Relaxed structures from a DFT study of interstitial F at the Ga core of the 90° Shockley partial in GaAs (F-43m)

They can include metastable forms and reference structures, such as a clean host or a free molecule. Learned potentials proposed many of the starting structures, and made any amorphous part.

The defect in the dipole's cell (As288FGa288, charge +1), relaxed in r2SCAN:
577
Lattice="19.6274 -19.6999 0.0151 21.968 19.6999 -0.0305 0 0 16.0337" pbc="T T T"
As 20.422 -16.829 0.011
Ga 22.711 -15.998 0.012
As 15.678 -13.532 0.01
As 22.617 -13.542 0.008
Ga 17.999 -12.712 0.011
As 10.981 -10.252 0.022
As 17.969 -10.252 0.007
Ga 20.289 -9.438 0.004
As 20.327 -6.979 0.002
As 27.2 -6.993 -0.004
Ga 22.644 -6.155 -0.001
Ga 29.504 -6.207 0.016
Ga 8.587 -6.129 0.018
As 8.49 -3.673 0.02
As 22.771 -3.695 -0.005
As 29.563 -3.75 0.009
Ga 3.8 -2.868 0.015
Ga 18.211 -2.871 -0.005
As 18.573 -0.427 -0.006
Ga 1.092 0.412 0.024
As 35.443 2.824 0.003
As 21.158 2.872 -0.01
Ga 23.488 3.71 -0.011
Ga 37.753 3.71 -0.012
As 30.605 6.105 0.029
As 16.722 6.195 -0.002
As 23.589 6.163 -0.006
Ga 19.019 6.995 -0.007
Ga 25.918 6.975 0
Ga 32.941 6.958 -0.001
As 12.131 9.398 -0.015
As 19.026 9.437 -0.001
As 25.948 9.435 -0.003
Ga 14.427 10.196 0.022
Ga 21.323 10.264 -0.009
Ga 28.273 10.256 0.01
As 21.278 12.717 -0.012
As 28.24 12.719 -0.006
Ga 16.685 13.457 -0.012
Ga 23.58 13.54 -0.013
As 23.466 15.995 -0.022
Ga 18.845 16.794 -0.021
As 3.435 -0.418 0.083
Ga 7.79 0.388 0.053
Ga 14.5 0.663 0.1
Ga 30.591 3.619 0.084
As 14.402 12.634 0.065
Ga 31.872 -3.022 0.213
F 12.703 0.273 0.488
As 32.43 -0.632 0.722
Ga 11.115 0.595 1.586
As 34.721 -0.622 1.741
Ga 12.174 -6.059 1.947
As 12.231 -3.569 1.861
As 28.798 -0.479 1.946
Ga 24.348 0.426 1.928
As 10.932 2.999 1.917
Ga 8.69 7.012 1.947
As 16.977 -16.819 2.012
Ga 19.28 -15.987 2.017
As 19.167 -13.535 2.012
As 26.036 -13.507 1.991
Ga 14.471 -12.745 2.016
Ga 21.471 -12.717 2.01
As 14.466 -10.262 2.01
As 21.438 -10.263 2.006
As 28.302 -10.259 1.987
Ga 30.613 -9.516 1.998
Ga 9.817 -9.394 2.031
Ga 16.802 -9.438 2.013
Ga 23.739 -9.436 2.005
As 30.605 -7.089 2.004
As 16.844 -6.969 2.017
As 23.77 -6.984 2.002
As 9.825 -6.901 2.018
Ga 19.182 -6.158 2.008
Ga 26.074 -6.178 1.998
As 5.013 -3.675 2.028
As 19.317 -3.697 2.012
As 26.17 -3.721 1.994
Ga 35.105 -3.041 2.006
Ga 21.655 -2.861 1.997
Ga 28.474 -2.936 2.01
Ga 14.681 -2.838 1.966
As 21.996 -0.413 1.981
Ga 17.573 0.413 2.045
Ga 39.264 0.428 1.972
As 4.224 2.87 2.004
As 17.734 2.871 1.998
As 24.648 2.873 1.983
Ga 34.156 3.573 2.007
Ga 20.041 3.703 1.998
Ga 27.019 3.67 1.995
Ga 6.475 3.755 1.967
Ga 13.225 3.777 1.99
As 27.093 6.138 1.998
As 34.102 6.074 1.995
As 13.262 6.204 1.991
As 20.136 6.155 1.999
Ga 29.44 6.943 2.04
Ga 15.569 6.97 2.005
Ga 22.444 6.988 1.999
As 15.576 9.406 2.021
As 22.473 9.444 1.998
As 29.464 9.43 2.014
Ga 17.867 10.231 2.004
Ga 24.788 10.269 2
As 17.827 12.678 2.004
As 24.757 12.729 1.995
Ga 20.112 13.517 1.994
Ga 27.074 13.564 2.001
As 19.999 15.971 1.983
Ga 22.277 16.812 1.981
As 21.948 19.268 1.988
Ga 32.889 -6.31 2.112
Ga 7.329 -2.798 2.064
As 15.279 -0.428 2.091
Ga 4.617 0.421 2.081
As 31.711 2.77 2.136
As 32.854 -3.879 2.236
As 6.998 -0.345 2.227
Ga 31.04 0.394 2.452
As 11.747 -0.398 3.741
Ga 11.161 -2.802 3.932
As 38.069 -0.434 3.914
Ga 27.657 0.404 3.9
Ga 35.688 0.412 3.878
As 20.431 -16.827 4.02
Ga 22.721 -15.995 4.026
As 15.674 -13.544 4.015
As 22.612 -13.546 4.016
Ga 17.997 -12.721 4.014
Ga 24.902 -12.723 4.011
As 10.982 -10.263 4.027
As 17.971 -10.262 4.012
As 24.862 -10.278 4.007
Ga 27.156 -9.481 3.997
Ga 13.305 -9.39 4.006
Ga 20.29 -9.445 4.01
As 20.33 -6.987 4.007
As 27.158 -7.048 4.002
As 13.323 -6.899 3.986
Ga 29.468 -6.34 4.008
Ga 22.643 -6.158 4.004
Ga 15.681 -6.116 4.016
Ga 8.666 -6.015 4.03
As 29.463 -3.925 3.997
As 36.234 -3.774 4.03
As 22.767 -3.703 3.998
As 15.782 -3.645 4.023
As 8.68 -3.505 4.035
Ga 3.775 -2.882 4.022
Ga 18.172 -2.857 4.011
Ga 25.082 -2.878 3.994
As 3.423 -0.428 4.03
As 25.36 -0.425 3.97
Ga 1.11 0.418 4
Ga 14.058 0.428 4.023
Ga 20.907 0.421 4.02
As 28.156 2.827 4.022
As 14.298 2.878 3.974
As 21.167 2.872 3.999
As 35.414 2.855 3.995
As 7.558 2.998 3.999
Ga 16.603 3.688 3.998
Ga 23.499 3.704 3.991
Ga 37.751 3.698 3.978
Ga 9.825 3.833 3.967
As 16.683 6.138 4.008
As 23.602 6.164 3.998
As 9.836 6.252 3.951
Ga 32.942 6.943 4.008
Ga 12.136 7.007 3.998
Ga 18.986 6.96 4.001
Ga 25.932 6.987 4
As 12.13 9.433 4.003
As 19.011 9.41 4.004
As 25.97 9.456 4
Ga 14.438 10.187 4.034
Ga 21.309 10.247 4.002
Ga 28.301 10.297 4.01
As 21.268 12.702 3.998
As 28.301 12.781 4
Ga 16.686 13.475 4.016
Ga 23.569 13.528 3.996
As 23.448 15.981 3.988
Ga 18.847 16.814 3.979
As 18.564 -0.416 4.084
Ga 30.575 3.61 4.131
As 30.599 6.096 4.072
As 14.421 12.615 4.075
Ga 31.672 -3.05 4.24
Ga 8.06 0.613 4.312
As 31.16 -0.645 4.767
Ga 10.287 0.602 5.398
As 28.86 -0.628 5.758
As 34.776 -0.485 5.926
Ga 39.241 0.417 5.929
As 10.933 2.929 5.919
As 16.954 -16.827 6.017
Ga 19.265 -15.999 6.022
As 19.157 -13.544 6.022
As 26.037 -13.505 6.029
Ga 14.508 -12.703 6.019
Ga 21.464 -12.726 6.021
As 21.43 -10.271 6.016
As 28.304 -10.256 6.004
As 14.484 -10.234 6.007
Ga 30.609 -9.492 6.025
Ga 9.817 -9.397 6.031
Ga 16.816 -9.427 6.013
Ga 23.731 -9.448 6.009
As 30.604 -7.062 6.034
As 16.856 -6.966 6.005
As 23.757 -6.999 6.009
As 9.825 -6.905 6.032
Ga 19.191 -6.158 6.009
Ga 26.061 -6.208 6.008
Ga 12.172 -6.063 6.014
As 26.132 -3.762 6.006
As 4.992 -3.703 6.018
As 19.324 -3.703 6.003
As 12.226 -3.575 6.018
Ga 28.43 -3.032 5.982
Ga 21.661 -2.868 6.003
Ga 35.077 -2.949 6.016
Ga 7.296 -2.815 6.025
Ga 14.639 -2.787 6.048
As 22.009 -0.422 6.014
Ga 24.324 0.437 5.994
As 4.223 2.875 6.018
As 17.704 2.861 6.007
As 24.63 2.882 6.004
Ga 13.222 3.721 5.984
Ga 20.024 3.687 5.999
Ga 26.985 3.698 5.999
Ga 34.235 3.689 6.037
Ga 6.484 3.756 6.03
As 20.126 6.144 6.004
As 13.256 6.164 5.989
As 27.082 6.159 6.012
As 34.155 6.152 6.011
Ga 8.698 7.01 5.974
Ga 15.556 6.956 6.016
Ga 22.439 6.975 6.001
Ga 29.424 6.971 6.048
As 15.574 9.396 6.035
As 22.469 9.432 6.004
As 29.457 9.448 6.022
Ga 17.868 10.217 6.009
Ga 24.784 10.254 6.003
As 17.837 12.661 6.008
As 24.748 12.713 5.999
Ga 20.114 13.525 6.001
Ga 27.063 13.543 5.999
As 20.001 15.982 5.988
Ga 22.282 16.822 5.991
As 21.964 19.281 5.969
Ga 32.898 -6.298 6.089
As 6.738 -0.404 6.107
Ga 4.456 0.413 6.061
Ga 17.332 0.418 6.059
As 32.867 -3.864 6.17
As 14.928 -0.334 6.171
As 31.91 2.821 6.15
Ga 32.552 0.439 6.459
As 10.179 -0.391 7.683
Ga 10.808 -2.781 7.923
As 25.528 -0.426 7.929
Ga 27.917 0.415 7.892
Ga 35.926 0.388 7.882
Ga 9.863 3.774 7.939
As 20.423 -16.828 8.029
Ga 22.713 -15.998 8.031
As 15.677 -13.532 8.027
As 22.618 -13.541 8.026
Ga 17.999 -12.713 8.027
Ga 24.899 -12.681 8.02
As 10.981 -10.252 8.039
As 17.969 -10.253 8.021
As 24.876 -10.239 8.016
Ga 13.314 -9.418 8.017
Ga 20.289 -9.439 8.02
Ga 27.178 -9.437 8.007
As 20.328 -6.981 8.017
As 27.201 -6.992 8.015
As 13.355 -6.944 7.995
Ga 22.645 -6.158 8.015
Ga 29.505 -6.208 8.032
Ga 8.592 -6.12 8.037
Ga 15.704 -6.144 8.011
As 29.564 -3.751 8.026
As 36.225 -3.8 8.003
As 8.498 -3.663 8.04
As 15.834 -3.686 8.002
As 22.773 -3.698 8.01
Ga 3.803 -2.868 8.034
Ga 18.196 -2.872 8.008
Ga 25.092 -2.867 8.004
As 18.545 -0.428 8
As 38.219 -0.441 7.965
Ga 1.095 0.414 8.04
Ga 20.868 0.421 7.989
As 35.443 2.824 8.02
As 7.622 2.878 8.006
As 21.152 2.869 8.006
As 28.194 2.855 7.979
As 14.363 2.994 8.004
Ga 16.646 3.749 8.01
Ga 23.483 3.708 8.005
Ga 37.752 3.71 8.005
As 30.605 6.105 8.046
As 9.836 6.205 7.966
As 16.714 6.182 8.018
As 23.587 6.162 8.01
Ga 12.134 6.98 7.992
Ga 19.008 6.989 8.01
Ga 25.916 6.975 8.016
Ga 32.941 6.958 8.016
As 12.132 9.408 8.001
As 19.024 9.434 8.016
As 25.948 9.436 8.014
Ga 14.429 10.2 8.039
Ga 21.321 10.262 8.008
Ga 28.273 10.259 8.027
As 21.278 12.716 8.006
As 28.244 12.723 8.012
Ga 16.686 13.459 8.005
Ga 23.581 13.54 8.004
As 23.468 15.995 7.995
Ga 18.845 16.795 7.995
As 3.438 -0.418 8.1
Ga 7.886 0.398 8.094
Ga 30.592 3.62 8.1
As 14.403 12.638 8.082
Ga 31.873 -3.022 8.23
Ga 13.882 0.613 8.269
As 32.43 -0.632 8.739
Ga 11.645 0.61 9.343
As 34.721 -0.621 9.757
As 12.241 -3.564 9.875
Ga 24.354 0.426 9.935
As 10.971 2.932 9.92
As 16.976 -16.818 10.028
Ga 19.279 -15.986 10.032
As 19.166 -13.534 10.028
As 26.04 -13.509 10.007
Ga 14.471 -12.745 10.034
Ga 21.47 -12.716 10.026
As 14.466 -10.262 10.028
As 21.438 -10.262 10.022
As 28.303 -10.26 10.005
Ga 30.612 -9.513 10.016
Ga 9.818 -9.389 10.047
Ga 16.802 -9.44 10.027
Ga 23.739 -9.436 10.022
As 30.605 -7.087 10.022
As 16.845 -6.972 10.026
As 23.77 -6.984 10.019
As 9.828 -6.896 10.035
Ga 19.182 -6.161 10.021
Ga 26.074 -6.176 10.016
Ga 12.177 -6.05 9.964
As 5.019 -3.672 10.046
As 19.317 -3.701 10.019
As 26.17 -3.72 10.011
Ga 35.104 -3.04 10.023
Ga 21.655 -2.863 10.009
Ga 28.474 -2.937 10.026
Ga 14.686 -2.814 9.985
As 28.799 -0.48 9.962
As 15.225 -0.405 10.041
As 22.006 -0.416 9.976
Ga 17.517 0.412 10.029
Ga 39.262 0.429 9.987
As 4.23 2.87 10.02
As 17.727 2.867 10.011
As 24.649 2.873 9.997
Ga 34.155 3.573 10.025
Ga 20.032 3.699 10.012
Ga 27.02 3.671 10.01
Ga 6.482 3.752 9.982
Ga 13.211 3.824 9.975
As 27.094 6.139 10.014
As 34.102 6.074 10.012
As 13.272 6.239 10.014
As 20.134 6.152 10.014
Ga 8.696 7.01 9.964
Ga 15.577 6.983 10.021
Ga 22.442 6.987 10.015
As 15.582 9.416 10.039
As 22.473 9.444 10.015
As 29.465 9.432 10.031
Ga 17.871 10.237 10.021
Ga 24.788 10.27 10.016
As 17.83 12.683 10.021
As 24.759 12.73 10.012
Ga 20.114 13.52 10.011
Ga 27.076 13.567 10.019
As 19.999 15.972 9.999
Ga 22.278 16.813 9.997
As 21.945 19.268 10
Ga 32.889 -6.309 10.129
Ga 7.338 -2.794 10.087
Ga 4.631 0.422 10.09
Ga 29.441 6.945 10.056
As 7.014 -0.343 10.235
As 31.711 2.77 10.153
As 32.854 -3.878 10.254
Ga 31.04 0.394 10.47
As 11.761 -0.351 11.688
Ga 11.192 -2.746 11.936
As 38.069 -0.433 11.93
Ga 27.656 0.404 11.916
Ga 35.688 0.412 11.895
Ga 9.849 3.803 11.942
As 20.43 -16.826 12.034
Ga 22.719 -15.994 12.037
As 15.674 -13.544 12.032
As 22.612 -13.545 12.031
Ga 17.997 -12.721 12.031
Ga 24.901 -12.722 12.023
As 10.982 -10.261 12.043
As 17.971 -10.261 12.028
As 24.862 -10.277 12.023
Ga 27.156 -9.48 12.013
Ga 13.304 -9.387 12.024
Ga 20.289 -9.444 12.026
As 20.329 -6.986 12.023
As 27.158 -7.048 12.02
As 13.323 -6.895 12.003
Ga 29.467 -6.34 12.026
Ga 22.642 -6.157 12.02
Ga 15.686 -6.125 12.026
Ga 8.672 -6.002 12.046
As 29.462 -3.925 12.015
As 36.234 -3.773 12.046
As 15.793 -3.66 12.024
As 22.767 -3.701 12.013
Ga 3.775 -2.882 12.036
Ga 18.181 -2.864 12.021
Ga 25.081 -2.876 12.01
As 3.417 -0.429 12.031
As 18.603 -0.425 12.033
As 25.358 -0.423 11.983
Ga 1.106 0.419 12.01
Ga 14.071 0.412 12.012
Ga 20.932 0.421 12.011
As 28.156 2.827 12.038
As 14.3 2.874 11.957
As 21.174 2.873 12.009
As 35.413 2.855 12.012
As 7.568 2.995 12.011
Ga 16.599 3.687 12.007
Ga 23.503 3.706 12.005
Ga 37.75 3.698 11.995
As 16.687 6.138 12.022
As 9.842 6.232 11.959
As 23.605 6.166 12.012
Ga 32.942 6.944 12.025
Ga 12.133 7.014 12.014
Ga 18.988 6.961 12.017
Ga 25.934 6.989 12.015
As 12.128 9.439 12.024
As 19.012 9.411 12.02
As 25.973 9.458 12.016
Ga 21.31 10.248 12.019
Ga 28.303 10.301 12.026
As 21.269 12.702 12.015
As 28.306 12.786 12.017
Ga 16.686 13.477 12.033
Ga 23.569 13.528 12.012
As 23.448 15.981 12.003
Ga 18.847 16.815 11.996
As 8.699 -3.492 12.052
Ga 30.575 3.611 12.148
As 30.599 6.097 12.088
Ga 14.438 10.189 12.05
As 14.421 12.617 12.093
Ga 31.671 -3.05 12.257
Ga 8.054 0.606 12.319
As 31.159 -0.645 12.786
Ga 10.294 0.617 13.373
As 28.857 -0.627 13.775
As 34.776 -0.485 13.943
Ga 39.241 0.417 13.946
As 10.932 2.93 13.931
Ga 13.22 3.714 13.949
As 16.954 -16.827 14.033
Ga 19.265 -15.999 14.038
As 19.157 -13.543 14.039
As 26.035 -13.505 14.041
Ga 14.508 -12.702 14.036
Ga 21.464 -12.726 14.037
As 21.429 -10.27 14.033
As 28.304 -10.262 14.017
As 14.484 -10.234 14.023
Ga 30.607 -9.492 14.045
Ga 9.82 -9.394 14.047
Ga 16.817 -9.428 14.03
Ga 23.73 -9.447 14.025
As 16.857 -6.968 14.022
As 23.755 -6.997 14.026
As 9.828 -6.9 14.047
Ga 19.191 -6.158 14.026
Ga 26.06 -6.206 14.025
Ga 12.174 -6.048 14.029
As 26.13 -3.76 14.023
As 4.989 -3.707 14.033
As 19.328 -3.701 14.019
As 12.23 -3.55 14.033
Ga 28.429 -3.031 14
Ga 21.665 -2.865 14.02
Ga 35.077 -2.949 14.033
Ga 7.293 -2.823 14.031
As 22.009 -0.419 14.026
Ga 17.473 0.415 14.019
Ga 24.325 0.439 14.01
As 4.219 2.876 14.03
As 17.725 2.868 14.012
As 24.632 2.883 14.02
Ga 20.04 3.694 14.012
Ga 26.986 3.699 14.015
Ga 6.48 3.757 14.033
As 20.134 6.15 14.019
As 13.257 6.159 14.003
As 27.083 6.16 14.028
As 34.155 6.152 14.028
Ga 8.697 7.002 13.976
Ga 15.558 6.956 14.025
Ga 22.445 6.978 14.017
As 22.471 9.434 14.02
As 29.459 9.45 14.039
Ga 17.869 10.216 14.024
Ga 24.786 10.255 14.02
As 17.837 12.661 14.024
As 24.747 12.712 14.015
Ga 20.114 13.525 14.017
Ga 27.062 13.54 14.014
As 20 15.982 14.005
Ga 22.281 16.822 14.006
As 21.965 19.282 13.983
As 30.603 -7.062 14.054
Ga 32.897 -6.298 14.107
Ga 14.665 -2.833 14.059
As 6.701 -0.416 14.09
As 15.12 -0.394 14.055
Ga 4.43 0.414 14.065
Ga 34.235 3.689 14.054
Ga 29.426 6.973 14.064
As 15.574 9.395 14.051
As 32.866 -3.865 14.188
As 31.91 2.821 14.167
Ga 32.552 0.439 14.476
As 10.067 -0.412 15.686
Ga 10.798 -2.785 15.948
Ga 27.912 0.416 15.911
Ga 35.927 0.388 15.899
Ga 9.834 3.779 15.929
Ga 24.897 -12.681 16.034
As 24.875 -10.239 16.032
Ga 13.314 -9.418 16.032
Ga 27.178 -9.44 16.02
As 13.354 -6.941 16.01
Ga 15.707 -6.153 16.032
As 36.225 -3.802 16.02
As 15.848 -3.694 16.026
Ga 25.091 -2.865 16.023
As 25.521 -0.424 15.951
As 38.22 -0.441 15.983
Ga 20.89 0.423 16.014
As 7.6 2.874 16.018
As 28.192 2.856 15.997
As 14.378 3.051 16.003
Ga 16.684 3.77 16.021
As 9.827 6.207 15.978
Ga 12.13 6.967 16.004
